Calculated properties

With r²SCAN+rVV10, we obtain for β-krypton difluoride (at 1.5 gigapascals) a V/N of 17.9 Å³/atom. Calculations on intermetallic ScYPt2 (P4/mmm) with r²SCAN+SOC yield a formation energy of -1.27 eV atom⁻¹. With GGA-PBEsol, we obtain for IrCo3GeSi3 (R3) (remark: without LO-TO splitting) a highest Γ-point phonon frequency of 409 1/cm. Calculations on CuBSSe (Cc) with PBE0 yield a V/N of 15.5 Å³/atom. Calculations on rubidium zinc bismuth fluoride (RbZnBiF6) (P312) with PET-MAD-S 1.6 (machine-learned potential) yield an elastic stiffness c44 of 12.58 GPa, a Hill-averaged Poisson ratio of 0.350, a speed of sound (longitudinal, polycrystalline) of 3.071 km s⁻¹, a polycrystalline transverse sound velocity of 1.474 km s⁻¹ and a Debye temperature from elastic constants of 183.8 K. With LDA (VWN), we obtain for zirconium ruthenium silicide (ZrRu3Si2) (P6/mmm) an electronic density of states near the Fermi level (within about 0.2 eV) of 0.734 states/eV per atom. Measurements on unstrained Mn3Ge (D0_19, P63/mmc) find an ordered moment of 2.4 μB (for Mn, 77 K, composition Mn3.4Ge). With r²SCAN+rVV10, we obtain for D019 Mn3Ge (+1.6% isotropic strain within the (0001) plane) an electronic density of states near the Fermi level (within about 0.2 eV) of 0.747 states/eV per atom, a spin polarisation of the electronic states near the Fermi level of -38.59 % and a maximum local spin moment of 3.605 μB. Calculations on intermetallic LaLi4In (Cmmm) with HSE06 hybrid DFT yield a lowest optical phonon frequency at Γ (imaginary shown as negative) of 50.01 1/cm. Calculations on wurtzite-kesterite silver zinc tin sulfide (-0.75% isotropic strain within the (001) plane) with PET-MAD-S 1.6 (machine-learned potential) yield an elastic strain energy of 0.547 meV atom⁻¹ and an average in-plane stress (σxx + σyy)/2 (tensile > 0) of -0.515 GPa. With HSE06 hybrid DFT, we obtain for ordered Rb0.25K0.75NaS (I4mm) (remark: doubtful: it includes the strain energy of another functional's geometry) a mixing energy relative to KNaS and RbNaS in the P4/nmm structure of 2.445 meV atom⁻¹. Calculations on scheelite-type barium tungstate (initial symmetry C2/c) with r2SCAN meta-GGA yield a VRH shear modulus G of 26.13 GPa, a polycrystalline Young's modulus (Hill) of 68.96 GPa, an elastic stiffness c11 of 99.33 GPa, an elastic stiffness c12 of 58.33 GPa and an elastic stiffness c13 of 44.28 GPa. Calculations on sodium indium sulfide (NaInS2) (R3m) (fixed NaScS2 cell) with MS2 yield a calculated direct band gap of 2.666 eV. With MACE-MPA-0 (machine-learned potential), we obtain for hafnium vanadium oxide (HfV2O4) (Imma) a V/N of 10.9 Å³/atom. With HSEsol, we obtain for intermetallic NbIn2 (P4/mmm) a V/N of 20.8 Å³/atom. With AM05, we obtain for calcium hafnium antimonide (CaHfSb2) (R3m) an electronic density of states near the Fermi level (within about 0.2 eV) of 0.273 states/eV per atom, an average electron speed at the Fermi level of 6.032 10⁵ m/s, a VRH shear modulus G of 27.12 GPa, a polycrystalline Young's modulus (Hill) of 70.76 GPa, an elastic stiffness c11 of 86.28 GPa and an elastic stiffness c12 of 39.78 GPa. With HSE06 hybrid DFT, we obtain for Sr2RuGa (R3m) (+1.5% biaxial strain in the (0001) plane, other dimensions held) a calculated bandgap of 0.00 eV. Calculations on scheelite lutetium orthovanadate (+2.4% isotropic strain within the (110) plane) with r2SCAN meta-GGA yield a lowest optical phonon frequency at Γ (imaginary shown as negative) of 100.1 1/cm, a ⟨ε∞⟩ of 4.772 and an orientationally averaged refractive index in the long-wavelength limit of 2.184. With r2SCAN meta-GGA, we obtain for intermetallic NbCu5 (Cmmm) (remark: without LO-TO splitting) a highest Γ-point phonon frequency of 252 1/cm. Calculations on intermetallic LaCuIn3 (Fmm2) with BEEF-vdW yield a V/N of 25.1 Å³/atom. With GGA-PBEsol, we obtain for Pb3MgSe2Te2 (R3m) a lowest optical phonon frequency at Γ (imaginary shown as negative) of 39.36 1/cm. With rMS-RPBEl, we obtain for PdPt3Sn4 (Pm) a V/N of 19.4 Å³/atom. With PET-OMAD-S (machine-learned potential), we obtain for zirconium titanium hafnium nitride (ZrTi4HfN6) (P3m1) (remark: without LO-TO splitting) a highest Γ-point phonon frequency of 598 1/cm. With PET-OMAD-S (machine-learned potential), we obtain for tetrarooseveltite (bismuth arsenate) an elastic stiffness c44 of 40.48 GPa, a Hill-averaged Poisson ratio of 0.350, a speed of sound (longitudinal, polycrystalline) of 5.021 km s⁻¹, a polycrystalline transverse sound velocity of 2.411 km s⁻¹ and a Debye temperature from elastic constants of 345.5 K. With MACE-MPA-0+D3(BJ) (machine-learned potential), we obtain for In2Al2NP3 (Amm2) (-4.5% (001) biaxial strain, out-of-plane dimension fixed) (remark: without LO-TO splitting) a highest Γ-point phonon frequency of 680 1/cm. Calculations on iridium tin selenide (IrSnSe4) (C2/m) (-0.8% isotropic strain within the (100) plane) with r²SCAN+D3(BJ) yield a calculated bandgap of 0.00 eV. Calculations on intermetallic LaPdInGa2 (I-4m2) with GGA-PBEsol yield a formation energy of -0.67 eV atom⁻¹. With HSEsol, we obtain for lithium oxide (P4_2/mnm) (+3% (001) biaxial strain, out-of-plane dimension fixed) a calculated direct band gap of 4.636 eV. Calculations on magnesium zinc tin selenide (MgZn2Sn2Se5) (R3m) with r2SCAN meta-GGA (remark: without LO-TO splitting) yield a highest Γ-point phonon frequency of 259 1/cm. Calculations on potassium calcium bromide (Cmcm) (-1.5% isotropic strain within the (001) plane) with GGA-PBEsol yield a calculated bandgap of 4.43 eV. With PET-MAD-S 1.6 (machine-learned potential), we obtain for tetragonal CdAg2I4 (I-42m) a V/N of 38.2 Å³/atom. Calculations on Hf2SnS4TeSe (Cm) ([100]–[010] shear strain: +2.25%) with HSE06+D3(BJ) yield a stress in shear of 0.364 GPa. Calculations on Ti2SiC (R3m) with HSE12s yield a lowest optical phonon frequency at Γ (imaginary shown as negative) of 196.4 1/cm.